{"compound": "monoclinic ordered TaSi0.5Ge0.5", "space_group": "P2/m", "method": "LDA (VWN)", "calculated bandgap energy [eV]": 0.00}
{"compound": "half-Heusler HfIrBi", "space_group": "F-43m", "method": "HSE06 hybrid DFT", "calculated bandgap energy [eV]": 0.17}
{"compound": "orthorhombic Bi4TeSO12", "space_group": "C222", "method": "r2SCAN meta-GGA", "formation enthalpy [eV atom⁻¹]": -1.28}
{"compound": "cubic Rb3OI", "space_group": "Pm-3m", "method": "WC", "volume per atom [A^3/atom]": 34.0}
{"compound": "monoclinic BeCd3SeTe3", "space_group": "Cm", "method": "DFT (PBEsol)", "remark": "doubtful", "static relative permittivity": 11.2}
{"compound": "Cu2Si2S3O3", "space_group": "Pmm2", "method": "PBEsol+D3(BJ)", "density of electronic states g(E) within roughly 0.4 eV on either side of the Fermi level [states/eV per atom]": 0.368, "maximum spin magnetic moment on a single atom [Bohr magnetons]": 0.000}
{"compound": "tetragonal ordered Sn0.125Ge0.875", "space_group": "P-4m2", "method": "rMS-RPBEl", "formation enthalpy [eV atom⁻¹]": 0.03}
{"compound": "NbS2", "space_group": "R-3m", "method": "DFT-LDA", "density of electronic states g(E) within roughly 0.4 eV on either side of the Fermi level [states/eV per atom]": 0.522}
{"compound": "tetragonal Mg3Si2", "space_group": "P4/mbm", "method": "HSE06 hybrid DFT", "formation enthalpy [eV atom⁻¹]": -0.04}
{"compound": "Cd3Zn4Te7", "space_group": "R3m", "method": "r2SCAN meta-GGA", "min. optical phonon freq. at Γ (imag. as negative) [cm^-1]": 18.59, "lattice thermal conductivity at 300 K, averaged over x, y and z [W m⁻¹ K⁻¹]": 4.524, "in-plane (⊥ c) lattice thermal conductivity at 300 K [W m⁻¹ K⁻¹]": 4.893, "lattice thermal conductivity parallel to c (300 K) [W m⁻¹ K⁻¹]": 3.787, "direction-averaged lattice contribution to the thermal conductivity at 300 K with every element isotopically pure [W m⁻¹ K⁻¹]": 4.620}
{"compound": "YAu2In", "space_group": "Fm-3m", "system": "on the lattice of ZrAu2In", "method": "vdW-DF2", "remark": "without LO-TO splitting", "ω_max(Γ) [cm^-1]": 139}
{"compound": "orthorhombic Cs2AuCl", "space_group": "Cmcm", "method": "PET-OMat-S+D3(BJ) (machine-learned potential)", "volume per atom [A^3/atom]": 41.2}